TeSe5 in C2, monoclinic was studied in DFT (PBEsol), where its lattice constant a equals 12.62 Å, its lattice constant b equals 4.055 Å, its lattice constant c equals 7.081 Å, its density equals 5.745 g/cm³, its mean distance to the nearest neighbour equals 2.487 Å and its β of the conventional cell equals 123.6 °. The (100) surface of scandium aluminum nitride (Sc3Al2N5) in C2/m, monoclinic (3.5-Å-thick slab) was studied in DFT (PBE), where its mean distance to the nearest neighbour equals 1.993 Å, its distance between the film's outermost nuclei equals 3.040 Å and its shortest distance between two atoms equals 1.899 Å.